SnMo3S4Se4 (P3m1), As substituting for S (As_S) (site 2 of 4), 1 of 12 replaced
functional: SG4
remark: doubtful: it includes the strain energy of another functional's geometry
substitution energy: 1.5 eV

cubic double perovskite NbAlSr2O6, Pb substituting for Al (Pb_Al), 1 of 4 replaced
functional: MS-B86bl
remark: doubtful: it includes the strain energy of another functional's geometry
substitution energy: 8.7 eV

YCuO3 (Pbcm), S substituting for O (next to 2 Cu), 1 in 24
functional: r2SCAN+D3(BJ)-ATM
substitution energy: 2.3 eV

Heusler FeCo2Si, Sb substituting for Si (Sb_Si), 1 of 8 replaced
functional: DFT-r2SCAN
substitution energy: 2.4 eV

InPt4La2Si3 (C222), Ge substituting for Si (Ge_Si) (4-fold site), 1 of 9 replaced
functional: vdW-DF
remark: doubtful: it includes the strain energy of another functional's geometry
substitution energy: -0.1 eV

AlLaLi2O4 (I-42m), Mg substituting for Li (Mg_Li), 1 of 8 replaced
functional: DFT-HSE06
substitution energy: 2.6 eV

MnCaSrSe3 (Cmcm), P substituting for Se (P_Se) (6-fold site), 1 of 18 replaced
functional: DFT-r2SCAN
remark: not the ground state
substitution energy: 2.1 eV

NiPtTi2Ge2 (P-4m2), Si substituting for Ge (Si_Ge), 1 of 8 replaced
functional: AM05
remark: doubtful: it includes the strain energy of another functional's geometry
substitution energy: -0.4 eV

AlCoMn2 (F-43m), Au substituting for Co (Au_Co), 1 of 8 replaced
functional: TM
remark: doubtful: it includes the strain energy of another functional's geometry
substitution energy: 0.6 eV

Cu3Au-type Ni3Mn, Re substituting for Ni (Re_Ni), 1 of 24 replaced
functional: PET-OMat-S (machine-learned potential)
substitution energy: 0.6 eV

Ni3Co3Si4 (Pmm2), Pd substituting for Ni (Pd_Ni) (next to 2 Co, 3 Ni and 6 Si), 1 of 12 replaced
functional: r2SCAN+rVV10
remark: doubtful: it includes the strain energy of another functional's geometry
substitution energy: 0.3 eV

ordered Zr0.5Ti0.5Te2 (P2/m), Sc substituting for Zr (Sc_Zr), 1 of 4 replaced
functional: r2SCAN+rVV10+SOC
remark: doubtful: it includes the strain energy of another functional's geometry
substitution energy: -0.5 eV

VMo3S6Se2 (Imm2), As substituting for Se (As_Se), 1 of 4 replaced
functional: r2SCAN-L
remark: doubtful: it includes the strain energy of another functional's geometry
substitution energy: 1.6 eV

Ga3AgBa2 (Fmmm), Rb substituting for Ba (Rb_Ba) (next to 2 Ag and 10 Ga), 1 of 8 replaced
functional: r2SCAN+rVV10
remark: doubtful: it includes the strain energy of another functional's geometry
substitution energy: 1.7 eV

BeSr3N2O (P4/mmm), Li substituting for Be (Li_Be), 1 of 4 replaced
functional: MS1
substitution energy: 2.8 eV

ZrBaO3 (I4/mcm), Y substituting for Zr (Y_Zr), 1 of 8 replaced
functional: DFT-r2SCAN
substitution energy: 3.3 eV

cuprite (Cu2O), Sb substituting for Cu (Sb_Cu), 1 of 16 replaced
functional: DFT (LDA)
remark: doubtful: it includes the strain energy of another functional's geometry
substitution energy: 0.9 eV

CdCN2 (R-3m), Pt substituting for Cd (Pt_Cd), 1 of 16 replaced
functional: MACE-MPA-0+D3(BJ) (machine-learned potential)
substitution energy: 2.1 eV

TiAu4 (C2/m), Cd substituting for Au, 1 in 24
functional: DFT-HSE06
substitution energy: 0.5 eV

Hg2GeSiP4 (I-4), Te substituting for P (Te_P), 1 of 20 replaced
functional: DFT-PBEsol
remark: doubtful
substitution energy: 1.0 eV

Ca2Ni12P7 (P-6), Sr substituting for Ca (15-fold site), 1 in 4
functional: DFT-HSE06
substitution energy: 0.8 eV

alpha-V2Cu3O8 (P-1), C substituting for O (C_O) (site 2 of 4), 1 of 16 replaced
functional: r2SCAN+D3(BJ)-ATM
remark: doubtful: it includes the strain energy of another functional's geometry
substitution energy: 4.8 eV

NiPt2PdGe2 (P3m1), Ir substituting for Pt (Ir_Pt) (next to 4 Ge, 3 Pd and 3 Pt), 1 of 12 replaced
functional: DFT-PBEsol
substitution energy: 0.5 eV

ordered GaP0.5As0.5 (Pm), Sn substituting for P (Sn_P) (site 1 of 4), 1 of 8 replaced
functional: PET-OMat-S (machine-learned potential)
substitution energy: 1.7 eV

BiTaO4 (P-1), Li substituting for Bi (site 2 of 2), 1 in 4
functional: MACE-MPA-0 (machine-learned potential)
substitution energy: 1.3 eV

La2PtGe3 (Pmm2), K substituting for La (next to 8 Ge and 4 Pt), 1 in 8
functional: DFT-PBEsol
substitution energy: 2.6 eV

CdFrCl3 (P63/mmc), Se substituting for Cl (Se_Cl), 1 of 18 replaced
functional: DFT-PBEsol
substitution energy: 2.8 eV

PdZnF6 (R-3), Cd substituting for Zn, 1 in 4
functional: DFT-r2SCAN
substitution energy: 0.5 eV

InSbTe2, Se substituting for Te (Se_Te) (5-fold site) in a sheet, 1 of 16 replaced
functional: DFT-PBEsol
substitution energy: -0.3 eV

SnGa3La4 (Pmm2), Ge substituting for Ga (Ge_Ga) (site 1 of 3), 1 of 12 replaced
functional: DFT-r2SCAN
substitution energy: -0.6 eV

WZnAl2 (I4/mmm), Ge substituting for Al, 1 in 18
functional: DFT-HSE06
remark: doubtful: it includes the strain energy of another functional's geometry
substitution energy: 0.9 eV

ordered Cd0.2Zn0.8O (I-4m2), Ga substituting for Zn (Ga_Zn) (site 1 of 2), 1 of 20 replaced
functional: SevenNet-0+D3(BJ) (machine-learned potential)
substitution energy: -1.1 eV